Calculations on an O vacancy with added 2 H near the interface of amorphous Al2O3 on amorphous InGa3Zn2O8 (1.2 Å into the amorphous Al2O3 from interface 1) with TASK (remark: one site in one model; the passivant doesn't stay bonded at the defect; includes a wider rearrangement of the stack; its depth differs with its charge; the same calculation in HSE06 missed its lab check) yield a +4/+2 CTL referenced to the VBM of amorphous InGa3Zn2O8 of 1.48 eV.
Calculations on O vacancy with added N near the amorphous HfO2/amorphous InGa3Zn2O8 interface (2.5 Å into the amorphous InGa3Zn2O8 from interface 1) with HISS (remark: one site in one model; includes a wider rearrangement of the stack; the same calculation in HSE06 missed its lab check) yield a +1/0 CTL referenced to the VBM of amorphous InGa3Zn2O8 of 2.67 eV.